First-principles data

[SevenNet-0 (machine-learned potential)] Ga2 Ge3 Lu2 O14 Si1 in C2/m: formation energy = -2.3 eV per atom
[SevenNet-0 (machine-learned potential)] Al2 Ca1 O4 in P21/m (remark: without LO-TO splitting): highest zone-center phonon frequency = 694 cm⁻¹
[PBEsol] Ag1 As1 Mg1 in P4/nmm, on the lattice of MgAgSb: density of states within about 0.2 eV of the Fermi level = 0.118 states/eV per atom
[r2SCAN+D3(BJ)] S5 Sn3 Te1 in Cm, on the lattice of W3S5Te (remark: without LO-TO splitting): highest zone-center phonon frequency = 400 cm⁻¹
[LDA] Ba1 F6 Ge1 in Fm-3m: formation energy = -3.3 eV per atom
[r²SCAN] ordered TaGe0.5Si1.5 in Amm2: density = 9.635 g/cm³, mean distance to the nearest neighbour = 2.693 Å, lattice constant a = 4.664 Å, lattice constant b = 4.665 Å, lattice constant c = 8.218 Å, mean distance from the Ta site to its 10 nearest neighbours = 2.712 Å
[TM] RuSi in P4/nmm: volume = 13 Å³ per atom
[PBEsol+SOC] BaTiN2 in P4/nmm: calculated band gap = 0.5 eV